Formula	Space group	System	Method	Remark	WF [eV]	observed
cubic ZrCd₃	Pm3̄m	(1 1 1) slab, 10.0 Å film	HSE03	-	3.92	-
Pd6Cu2Ge	C2/m	(001) surface, 15.4 Å film	optB86b-vdW	-	4.69	-
rhombohedral LaPt₄Zn₂Al	R3̄m	(101̄0) slab, 4.9 Å film	HSE06	-	3.69	-
rhombohedral IrCo₂Al₄	R3̄m	(0001) slab, 6.5 Å film	PBEsol	-	4.43	-
tetragonal LaScRhSi₂	I4̄m2	(1 0 0) slab, 6.2 Å film	vdW-DF	-	3.15	-
tetragonal La₂AsSe	I4₁/amd	(0 0 1) slab, 9.1 Å film	PBEsol	-	2.92	-
monoclinic Zr₅S₂	C2/c	(0 0 1) slab, 15.9 Å film	r2SCAN	-	3.51	-
monoclinic In₂BiO₅	C2/c	(1 0 0) slab, 10.3 Å film	HSE06	doubtful: the cell's symmetry or starting geometry may have kept it from a lower structure	5.69	-
orthorhombic TiRh	Cmcm	(0 1 0) slab, 9.3 Å film	HSE06	-	4.18	-
MoNi₂Zn	-	(110)-oriented slab, about 7 Å thick, with W for the outermost Mo	BEEF-vdW	-	4.70	-
VO₂(R)	-	(1 0 1) slab, 7.2 Å film	r2SCAN	-	5.13	VO2 (P21/c): work function = 4.81 eV
rhombohedral Ba₂NiCu	R3m	(112̄0) slab, 4.3 Å film	SOGGA	-	2.49	-